Relaxed structures from a DFT study of Ti(C6H6)2 adsorbed on Si-terminated C54-TiSi2(111) precovered with 13.2 H per nm²

They can include metastable forms and reference structures, such as a clean host or a free molecule. Learned potentials proposed many of the starting structures, and made any amorphous part.

A slab (C12H36Si64Ti33), relaxed in rev-vdW-DF2 with the first 40 atoms held:
145
Lattice="13.9682 0 0 -5.9337 13.0041 0 0 0 27.5" pbc="T T F"
Si 10.981 0.555 6
Si 1.509 2.181 6
Si 6.006 3.806 6
Si 10.502 5.432 6
Si 1.03 7.057 6
Si 5.526 8.683 6
Si -3.946 10.308 6
Si 0.551 11.934 6
Si 8.08 1.548 6.934
Si -1.392 3.174 6.934
Si 3.104 4.799 6.934
Si 7.601 6.425 6.934
Si -1.871 8.05 6.934
Si 2.625 9.676 6.934
Si 7.122 11.301 6.934
Si -2.35 12.927 6.934
Ti 13.449 0.798 7.256
Ti 3.977 2.423 7.256
Ti 8.473 4.049 7.256
Ti -0.999 5.674 7.256
Ti 3.498 7.3 7.256
Ti 7.994 8.925 7.256
Ti -1.478 10.551 7.256
Ti 3.019 12.176 7.256
Ti 6.051 0.165 8.19
Ti 10.548 1.791 8.19
Ti 1.076 3.416 8.19
Ti 5.572 5.042 8.19
Ti 10.068 6.667 8.19
Ti 0.597 8.293 8.19
Ti 5.093 9.918 8.19
Ti -4.379 11.544 8.19
Si 1.948 1.04 8.512
Si 6.445 2.666 8.512
Si 10.941 4.291 8.512
Si 1.469 5.917 8.512
Si 5.965 7.542 8.512
Si -3.506 9.168 8.512
Si 0.99 10.793 8.512
Si 5.486 12.419 8.512
Si 8.493 0.473 9.431
Si 13.029 2.052 9.424
Si 3.48 3.703 9.431
Si 8.027 5.315 9.416
Si -1.464 6.961 9.403
Si 3.057 8.572 9.393
Si 7.538 10.201 9.432
Si -1.905 11.796 9.419
Si 4.298 1.306 9.706
Si -0.663 4.542 9.71
Si 3.829 6.186 9.736
Si 8.333 7.803 9.702
Si -1.13 9.417 9.718
Si 3.359 11.079 9.689
Si 7.85 12.669 9.714
Si 8.836 2.941 9.759
Si 10.91 0.615 10.511
Si 5.906 3.892 10.474
Si -4.014 10.343 10.518
Si 10.455 5.486 10.648
Si 0.988 7.172 10.58
Si 1.438 2.292 10.743
Si 5.509 8.78 10.662
Si 0.56 12.065 10.679
Ti 1.325 9.661 10.928
Ti 6.78 1.555 11.03
Ti 1.771 4.805 11.028
Ti 6.275 6.353 11.011
Ti -3.119 7.987 11.012
Ti 5.831 11.266 11.002
Ti -3.672 12.823 11
Ti 11.335 3.076 11.064
Ti -1.168 5.834 11.845
Ti 7.899 8.965 11.944
Ti 2.94 12.24 11.932
Si 4.639 0.099 11.99
Ti 13.45 0.828 11.981
Ti 3.879 2.44 11.977
Si 8.658 6.639 12.031
Ti 3.407 7.345 12.022
Si 3.66 9.867 11.968
Ti -1.434 10.574 11.984
Ti 8.488 4.142 12.056
Si 9.14 1.764 12.204
Si 4.162 5.002 12.195
Si -0.502 8.248 12.243
Si 8.205 11.481 12.196
Si -0.264 3.425 12.293
H -2.163 7.247 12.475
Si 6.08 3.654 12.796
Si 11.093 0.576 12.877
Si -3.808 10.232 12.875
Si 1.976 0.913 13.235
H 4.596 1.14 13.248
Si 1.097 6.328 13.165
Si 5.939 7.559 13.194
Si 1.06 10.737 13.191
H 3.815 10.966 13.161
Si 11.056 4.216 13.27
H 8.627 7.727 13.254
H -1.28 9.212 13.313
H 7.625 12.506 13.335
H 2.578 2.379 13.441
H 8.782 2.824 13.388
H 9.582 4.93 13.446
H 3.79 6.065 13.391
H 2.071 7.576 13.393
H 4.438 8.205 13.414
H 6.586 9.009 13.397
H 1.688 12.191 13.421
H 0.488 1.373 13.538
H -2.152 5.583 13.531
H -0.441 11.332 13.455
H 7.319 4.369 13.584
H -0.026 3.473 13.794
H 6.865 1.428 14.336
H 1.304 10.115 14.536
H 2.274 0.284 14.57
H 11.2 3.622 14.643
H 1.207 5.775 14.572
H 6.142 6.973 14.565
H 3.464 3.917 14.893
C 6.793 1.373 15.423
H -0.697 12.847 15.398
H 8.257 2.957 15.756
C 3.748 3.823 15.941
H 5.22 5.433 15.857
C 5.877 0.466 16.023
C 7.59 2.235 16.227
H 2.426 2.13 16.296
C 4.746 4.68 16.486
C 3.154 2.811 16.737
Ti 5.417 2.532 16.853
C 5.779 0.396 17.443
C 7.499 2.16 17.646
C 5.128 4.542 17.851
H -0.858 12.712 17.908
C 3.549 2.656 18.097
C 6.605 1.232 18.253
H 8.096 2.827 18.266
H 5.898 5.188 18.27
H 3.11 1.868 18.707
C 4.525 3.535 18.657
H 6.525 1.185 19.337
H 4.829 3.415 19.695

A slab (H24Si64Ti32), relaxed in rev-vdW-DF2 with the first 40 atoms held:
120
Lattice="13.9682 0 0 -5.9337 13.0041 0 0 0 27.5" pbc="T T F"
Si 10.981 0.555 6
Si 1.509 2.181 6
Si 6.006 3.806 6
Si 10.502 5.432 6
Si 1.03 7.057 6
Si 5.526 8.683 6
Si -3.946 10.308 6
Si 0.551 11.934 6
Si 8.08 1.548 6.934
Si -1.392 3.174 6.934
Si 3.104 4.799 6.934
Si 7.601 6.425 6.934
Si -1.871 8.05 6.934
Si 2.625 9.676 6.934
Si 7.122 11.301 6.934
Si -2.35 12.927 6.934
Ti 13.449 0.798 7.256
Ti 3.977 2.423 7.256
Ti 8.473 4.049 7.256
Ti -0.999 5.674 7.256
Ti 3.498 7.3 7.256
Ti 7.994 8.925 7.256
Ti -1.478 10.551 7.256
Ti 3.019 12.176 7.256
Ti 6.051 0.165 8.19
Ti 10.548 1.791 8.19
Ti 1.076 3.416 8.19
Ti 5.572 5.042 8.19
Ti 10.068 6.667 8.19
Ti 0.597 8.293 8.19
Ti 5.093 9.918 8.19
Ti -4.379 11.544 8.19
Si 1.948 1.04 8.512
Si 6.445 2.666 8.512
Si 10.941 4.291 8.512
Si 1.469 5.917 8.512
Si 5.965 7.542 8.512
Si -3.506 9.168 8.512
Si 0.99 10.793 8.512
Si 5.486 12.419 8.512
Si 8.492 0.473 9.431
Si 13.03 2.051 9.424
Si 3.477 3.702 9.432
Si 8.027 5.313 9.418
Si -1.463 6.961 9.402
Si 3.057 8.572 9.394
Si 7.538 10.2 9.434
Si -1.906 11.797 9.42
Si 4.3 1.308 9.708
Si -0.663 4.541 9.709
Si 3.829 6.184 9.741
Si 8.332 7.802 9.703
Si -1.131 9.418 9.716
Si 3.359 11.079 9.689
Si 7.85 12.669 9.716
Si 8.837 2.939 9.761
Si 10.907 0.616 10.508
Si 5.893 3.889 10.463
Si -4.014 10.345 10.517
Si 10.456 5.487 10.647
Si 0.984 7.174 10.579
Si 1.442 2.295 10.747
Si 5.509 8.778 10.664
Si 0.558 12.068 10.676
Ti 1.324 9.664 10.929
Ti 6.782 1.557 11.036
Ti 1.769 4.808 11.028
Ti 6.274 6.349 11.017
Ti -3.12 7.988 11.009
Ti 5.832 11.266 11.002
Ti -3.671 12.825 11.004
Ti 11.334 3.077 11.06
Ti -1.167 5.836 11.84
Ti 7.895 8.963 11.946
Ti 2.938 12.243 11.932
Si 4.636 0.097 11.988
Ti 13.457 0.829 11.983
Ti 3.887 2.443 11.982
Si 8.66 6.64 12.031
Ti 3.404 7.349 12.02
Si 3.661 9.871 11.97
Ti -1.436 10.574 11.981
Ti 8.497 4.143 12.056
Si 9.138 1.766 12.219
Si 4.147 5.006 12.219
Si -0.504 8.25 12.246
Si 8.203 11.481 12.202
Si -0.267 3.426 12.29
H -2.156 7.253 12.469
Si 6.089 3.674 12.77
Si 11.096 0.575 12.87
Si -3.812 10.229 12.872
Si 1.984 0.923 13.249
H 4.643 1.142 13.237
Si 1.094 6.338 13.165
Si 5.933 7.552 13.206
Si 1.05 10.753 13.192
H 3.81 10.97 13.163
Si 11.06 4.222 13.27
H 8.633 7.726 13.253
H -1.285 9.213 13.312
H 7.634 12.511 13.34
H 8.779 2.825 13.397
H 9.587 4.936 13.442
H 3.781 6.081 13.399
H 2.068 7.586 13.388
H 4.434 8.212 13.406
H 6.587 8.999 13.403
H 1.675 12.212 13.416
H 0.494 1.384 13.534
H 2.601 2.382 13.459
H -2.15 5.592 13.521
H -0.452 11.344 13.452
H 7.321 4.363 13.584
H -0.033 3.479 13.788
H 1.3 10.126 14.532
H 2.273 0.28 14.573
H 11.216 3.628 14.637
H 1.195 5.79 14.571
H 6.117 6.955 14.573
